Calculated properties

formula; case; method; remark; reacting Ru···N separation at the transition state [angstrom]; reacting Ru···C separation at the transition state [angstrom]
amorphous SiO₂ after drying, with exposed, strained Si and a free OH coverage of 1.4 per nm²; "reaction [C2H6N]* + Ru(tmm)(CO)3 → [C2H6N]Ru(tmm)(CO)2* + CO (Ru(tmm)(CO)3 = tricarbonyl(trimethylenemethane)ruthenium) at a full inhibitor layer of (dimethylamino)trimethylsilane (bound by SiMe3(NMe2) → SiC3H9* + C2H6N*; 0.7 per nm²), 1.45 nm² cell"; r²SCAN+rVV10; "an unconfirmed saddle; one patch of a glass that a learned potential made; the slab has a lower form"; 4.25; 2.93
clean TiN(100); "reaction [C5H8N]* + Ru(tmm)(CO)3 → [C5H8N]Ru(tmm)(CO)2* + CO (Ru(tmm)(CO)3 = tricarbonyl(trimethylenemethane)ruthenium) at a full inhibitor layer of pentanenitrile (bound by BuCN → C5H8N* + ½ H2; 2.8 per nm²), 1.78 nm² cell"; r²SCAN+rVV10; -; 2.95; 2.79